First-principles data

Calculations on Ba-doped monoclinic Hf0.5Zr0.5O2 (P21/c) with Ba on 9.38% of cation sites and charge-compensating vacancies on 4.69% of O sites (unstressed, disorder represented by a single Zr15Hf14Ba3O61 quasirandom cell) with LDA yield a tr(ε^S)/3 (static, relative) of 19.6, a smallest principal component of the clamped static dielectric tensor of 16.5, an intermediate principal static dielectric constant at constant strain of 20.6 and a highest principal static relative permittivity at constant strain of 21.6. With PBEsol, we obtain for rutile TiO2 with 2 Al for Ti and 1 O vacancy in 16 formula units (lowest arrangement found, (100) film at -2% biaxial strain, space group Cm, the ideal rutile cell's axes, single domain at 0 K and fixed strain) (remark: the same calculation in r2SCAN+rVV10 missed its lab check; the rutile cell can't hold a distortion that may lower it; the cell is polar, so this may be a frozen ferroelectric's response; undoped rutile TiO2 comes out much too soft) an isotropic average of the static dielectric tensor of 181, an out-of-plane static κ of 114, a static dielectric constant along a of 115, a static εr along b of 86.6 and a static k value in the c direction of 341. Calculations on the P21/c monoclinic phase of HfO2 with La dopants on 6.25% of cation sites and Nb co-dopants on 6.25% (film constrained in plane to the (001) net of the polar phase, biaxially strained by 0%, own lowest-energy orientation, alloy modeled by one Hf28La2Nb2O64 SQS) with PBEsol (remark: not checked against measurements) yield a tr(ε^S)/3 (static, relative) of 20.2, an out-of-plane static dielectric constant (constant strain, long axis parallel to the film normal, twofold axis perpendicular to it) of 16.6, an average high-frequency dielectric constant ε∞ of 5.11, a smallest principal component of the clamped static dielectric tensor of 16.3, an intermediate principal static dielectric constant at constant strain of 21.7 and a highest principal static relative permittivity at constant strain of 22.7. Calculations on the tetragonal P42/nmc phase of Hf0.5Zr0.5O2 with Ca on 3.12% of the cation sublattice, 1.56% of O sites vacant for charge compensation and a further 3.12% vacant without compensation (unstressed, disorder represented by a single Zr16Hf15CaO61 quasirandom cell) with r²SCAN (remark: the same calculation in r2SCAN+rVV10 missed its lab check; the tetragonal cell is distorted, and is tetragonal only on average; functionals disagree widely; the atoms moved further after the cell was relaxed, which leaves some stress) yield a tr(ε^S)/3 (static, relative) of 40.4, a smallest principal component of the clamped static dielectric tensor of 25.3, an intermediate principal static dielectric constant at constant strain of 44.3 and a highest principal static relative permittivity at constant strain of 51.6. With r²SCAN+rVV10 with PBEsol's Born charges and ε∞, we obtain for the 4-formula-unit SrTiO3 perovskite supercell with 1 Zr substituted for Ti ((001) thin film at an equibiaxial strain of -2%, P4 phase, pseudocubic coordinates with a ≤ b, single-domain response at fixed strain and 0 K) (remark: this method missed its lab check; for one orientation of the dopants; the cell is polar, so this may be a frozen ferroelectric's response; omits the quantum motion that keeps real SrTiO3 non-polar) an isotropic average of the static dielectric tensor of 84.6, an out-of-plane static κ of 40.7, a static dielectric constant along a of 106, a static εr along b of 106 and a static k value in the c direction of 40.7. Calculations on Ti-doped monoclinic HfO2 (P21/c) with 12.5% of cation sites substituted (film constrained in plane to the (111) net of the polar phase, biaxially strained by -2%, own lowest-energy orientation, alloy modeled by one Hf28Ti4O64 SQS) with LDA (remark: not checked against measurements; the monoclinic phase is strongly distorted) yield a tr(ε^S)/3 (static, relative) of 23.5, a static relative permittivity perpendicular to the film, strain fixed, long axis ~55° and twofold axis ~55° from the normal, normal in its acute angle of 22.8, an average high-frequency dielectric constant ε∞ of 5.25, a smallest principal component of the clamped static dielectric tensor of 15.8, an intermediate principal static dielectric constant at constant strain of 22.1 and a highest principal static relative permittivity at constant strain of 32.6. Calculations on polar orthorhombic (Pca21) HfO2 with Al on 12.5% of the cation sites, Ce on 6.25% of the cation sites and compensating vacancies on 3.12% of the O sites (stress-free, one quasi-random Hf26Al4Ce2O62 cell) with PBEsol yield a tr(ε^S)/3 (static, relative) of 26.3, a clamped static relative permittivity along a (long axis) of 21.6, a κ along b (static, fixed strain) of 25.3 and a low-frequency dielectric constant along [001], the polar axis, at constant strain of 32.1. Calculations on La-doped monoclinic HfO2 (P21/c) with La on 6.25% of cation sites and charge-compensating vacancies on 1.56% of O sites (film constrained in plane to the (001) net of the polar phase, biaxially strained by -3%, own lowest-energy orientation, alloy modeled by one Hf30La2O63 SQS) with LDA (remark: not checked against measurements) yield a tr(ε^S)/3 (static, relative) of 17.3, an out-of-plane static dielectric constant (constant strain, long axis parallel to the film normal, twofold axis perpendicular to it) of 15.3, an average high-frequency dielectric constant ε∞ of 5.06, a smallest principal component of the clamped static dielectric tensor of 15.0, an intermediate principal static dielectric constant at constant strain of 17.9 and a highest principal static relative permittivity at constant strain of 18.8. With PBEsol, we obtain for m-Hf0.75Zr0.25O2 (space group P21/c) with uncompensated oxygen vacancies at 1.56% of oxygen sites (unstressed, disorder represented by a single Hf24Zr8O63 quasirandom cell) (remark: not checked against measurements) a tr(ε^S)/3 (static, relative) of 18.8, an average high-frequency dielectric constant ε∞ of 5.22, a smallest principal component of the clamped static dielectric tensor of 15.3, an intermediate principal static dielectric constant at constant strain of 19.4 and a highest principal static relative permittivity at constant strain of 21.7. Calculations on the anatase modification of TiO2 (film with -3% equibiaxial strain in the (001) plane, I41/amd symmetry, ideal anatase axes ordered a ≤ b, monodomain, cell fully clamped, 0 K) with LDA (remark: the same calculation in r2SCAN+rVV10 missed its lab check; its symmetry isn't settled) yield an isotropic average of the static dielectric tensor of 30.7, an out-of-plane static κ of 26.0, a static dielectric constant along a of 33.0, a static εr along b of 33.0 and a static k value in the c direction of 26.0. Calculations on t-Hf0.5Zr0.5O2:Ga (P42/nmc) with 6.25% Ga on the cation sublattice and 1.56% charge-compensating V_O on the O sublattice (film constrained in plane to the (111) net of the polar phase, biaxially strained by 0%, own lowest-energy orientation, alloy modeled by one Hf15Zr15Ga2O63 SQS) with PBEsol (remark: the same calculation in r2SCAN+rVV10 missed its lab check; the tetragonal cell is distorted, and is tetragonal only on average; linear only in small fields) yield a tr(ε^S)/3 (static, relative) of 54.1, an out-of-plane static dielectric constant (constant strain, fourfold axis ~55° from the surface normal) of 57.3, a smallest principal component of the clamped static dielectric tensor of 20.4, an intermediate principal static dielectric constant at constant strain of 66.7 and a highest principal static relative permittivity at constant strain of 75.1. With r²SCAN, we obtain for t-ZrO2:Al (P42/nmc) with 6.25% Al on the cation sublattice and 1.56% charge-compensating V_O on the O sublattice (film constrained in plane to the (111) net of the polar phase, biaxially strained by 0%, own lowest-energy orientation, alloy modeled by one Zr30Al2O63 SQS) (remark: the same calculation in r2SCAN+rVV10 missed its lab check) a tr(ε^S)/3 (static, relative) of 45.6, an out-of-plane static dielectric constant (constant strain, fourfold axis ~55° from the surface normal) of 34.1, a smallest principal component of the clamped static dielectric tensor of 18.8, an intermediate principal static dielectric constant at constant strain of 42.1 and a highest principal static relative permittivity at constant strain of 75.7. With HSE06, we obtain for the polar Pca2₁ phase of Hf0.5Zr0.5O2 with 12.5 cat.% Cr and compensating vacancies on 3.12% of O sites (unstressed, disorder represented by a single Hf14Zr14Cr4O62 quasirandom cell) a tr(ε^S)/3 (static, relative) of 22.9, a clamped static relative permittivity along a (long axis) of 19.0, a κ along b (static, fixed strain) of 23.2 and a low-frequency dielectric constant along [001], the polar axis, at constant strain of 26.5. With PBEsol, we obtain for the polar Pca2₁ phase of ZrO2 with 6.25 cat.% Nd and compensating vacancies on 1.56% of O sites ((001) film, εxx = εyy = +2%, single SQS cell (Zr30Nd2O63)) (remark: not checked against measurements) a tr(ε^S)/3 (static, relative) of 29.8, a static dielectric constant perpendicular to the film plane at constant strain of 31.5, an average high-frequency dielectric constant ε∞ of 5.44, a clamped static relative permittivity along a (long axis) of 24.2, a κ along b (static, fixed strain) of 33.7 and a low-frequency dielectric constant along [001], the polar axis, at constant strain of 31.5. Calculations on t-Hf0.5Zr0.5O2:Mg (P42/nmc) with 3.12% Mg on the cation sublattice and 1.56% charge-compensating V_O on the O sublattice (film constrained in plane to the (111) net of the polar phase, biaxially strained by +1%, own lowest-energy orientation, alloy modeled by one Zr16Hf15MgO63 SQS) with LDA (remark: the same calculation in r2SCAN+rVV10 missed its lab check; the tetragonal cell is distorted, and is tetragonal only on average) yield a tr(ε^S)/3 (static, relative) of 35.6, an out-of-plane static dielectric constant (constant strain, fourfold axis ~55° from the surface normal) of 31.3, a smallest principal component of the clamped static dielectric tensor of 20.7, an intermediate principal static dielectric constant at constant strain of 39.7 and a highest principal static relative permittivity at constant strain of 46.2. Calculations on rutile-type TiO2 with 2 Sn substituted for Ti per 8 formula units (one quasi-random cell, stress-free, space group P1, the ideal rutile cell's axes a ≤ b, single domain at 0 K and fixed strain) with LDA (remark: the same calculation in r2SCAN+rVV10 missed its lab check; functionals disagree on how polar it is; the cell is polar, so this may be a frozen ferroelectric's response; undoped rutile TiO2 comes out much too soft) yield an isotropic average of the static dielectric tensor of 157, a static dielectric constant along a of 197, a static εr along b of 212 and a static k value in the c direction of 63.8.